Computed values

[GGA-PBEsol] InScO3 in #194, (0001) plane strained biaxially by +1%, remaining dimensions unchanged: E_strained − E_unstrained = 3.165 meV atom⁻¹, average in-plane stress (tensile positive) = 4.160 GPa
[MACE-MPA-0 (machine-learned potential)] Ir2CoNi5Si8 in Pm, -1% uniaxial strain along [010]: E_strained − E_unstrained = 0.221 meV atom⁻¹, stress along the uniaxial loading direction (positive for tension) = -0.557 GPa
[rigid-ion Morse (force field)] Mg2TiSn3O10 in #8, biaxial ε∥ = +0.75%, (001) plane: E_strained − E_unstrained = 1.457 meV atom⁻¹, average in-plane stress (tensile positive) = 2.442 GPa
[MACE-MPA-0 (machine-learned potential)] FeCo2Ni in #65, biaxial ε∥ = -1.5%, (001) plane: E_strained − E_unstrained = 5.271 meV atom⁻¹, average in-plane stress (tensile positive) = -5.166 GPa
[GGA-PBEsol] Hf2SnSiO8 in #2, biaxial ε∥ = +0.5%, (010) plane: E_strained − E_unstrained = 0.547 meV atom⁻¹, average in-plane stress (tensile positive) = 1.876 GPa
[PBEsol+D3(BJ)] In2GaAs3 in #186, biaxial ε∥ = +1%, (0001) plane: E_strained − E_unstrained = 1.883 meV atom⁻¹, average in-plane stress (tensile positive) = 1.304 GPa
[r²SCAN] zinc-blende GaAs in F-43m, -1% biaxial strain in the (001) plane: E_strained − E_unstrained = 1.870 meV atom⁻¹, average in-plane stress (tensile positive) = -1.267 GPa
[PET-OMAD-S+D3(BJ) (machine-learned potential)] Cu2InAlO4 in #164, biaxial ε∥ = -1%, (10-10) plane: E_strained − E_unstrained = 2.532 meV atom⁻¹, average in-plane stress (tensile positive) = -3.532 GPa
[PET-OMat-S (machine-learned potential)] CdSn2O5 in #63, biaxial ε∥ = -4.5%, (001) plane: E_strained − E_unstrained = 45.13 meV atom⁻¹, average in-plane stress (tensile positive) = -11.23 GPa
[SevenNet-0 (machine-learned potential)] cubic sodium selenoantimonate, biaxial ε∥ = -2.4%, (001) plane: E_strained − E_unstrained = 3.203 meV atom⁻¹, average in-plane stress (tensile positive) = -0.811 GPa
[r²SCAN] ordered Hf0.75Zr0.25O2 in #111, -2% [001] uniaxial strain: E_strained − E_unstrained = 4.410 meV atom⁻¹, stress along the uniaxial loading direction (positive for tension) = -6.538 GPa
[PET-OMAD-S+D3(BJ) (machine-learned potential)] CuGaAsBr in I212121, -2.25% uniaxial strain along [100]: E_strained − E_unstrained = 1.282 meV atom⁻¹, stress along the uniaxial loading direction (positive for tension) = -0.811 GPa
[GGA-PBE] InY2AlN4 in #115, -0.5% [100] uniaxial strain: E_strained − E_unstrained = 0.112 meV atom⁻¹, stress along the uniaxial loading direction (positive for tension) = -0.481 GPa
[PET-OMAD-S (machine-learned potential)] HfZrNbN3 in P-3m1, +2% uniaxial strain along [11-20], other dimensions held: E_strained − E_unstrained = 5.617 meV atom⁻¹, stress along the uniaxial loading direction (positive for tension) = 7.873 GPa
[GGA-PBE] ordered Sn0.25Si0.25Ge0.5 in #115, -2% [100] uniaxial strain: E_strained − E_unstrained = 3.154 meV atom⁻¹, stress along the uniaxial loading direction (positive for tension) = -1.857 GPa
[SevenNet-0 (machine-learned potential)] alpha-cesium chloride in #221, biaxial ε∥ = +1%, (111) plane: E_strained − E_unstrained = 0.368 meV atom⁻¹, average in-plane stress (tensile positive) = 0.158 GPa